Computed values

- gaseous AlMe(OH2), name: aqua(methyl)aluminium: ωB97M-V//ωB97X-D3(BJ) (remark: more diffuse functions might bind the anion more; the ion is at best metastable) Al(3p) character of the attached electron's orbital after anion fragmentation 96 %, root-mean-square radius of the orbital occupied by the excess electron in the dissociated anion 2.9 Å
- gaseous AlH3(PMe3), name: trihydrido(trimethylphosphine)aluminium: ωB97M-V//ωB97X-D3(BJ) (remark: the ion is at best metastable) Al(3p) character of the attached electron's orbital after anion fragmentation 81 %, Al(3s) character of the attached electron's orbital after anion fragmentation 10 %, H(1s) character of the attached electron's orbital after anion fragmentation 6 %, root-mean-square radius of the orbital occupied by the excess electron in the dissociated anion 2.2 Å